| formula | theory | remark | result |
|---|---|---|---|
| Ta(100)–single-layer MoSe2 interface | r²SCAN+rVV10 | the sheet didn't stay whole | unrelaxed work of separation 3.167 J/m²; spacing 2.065 Å; work function of the contact 3.940 eV; change of vacuum level on adding the sheet 0.603 eV |
| I4/mcm BaTe2(112) on Cmc21 Sr2Nb2O7(010) | r²SCAN+rVV10 | - | work of separation 0.57 J/m²; shortest distance across 2.71 Å; interface dipole 0.22 eV |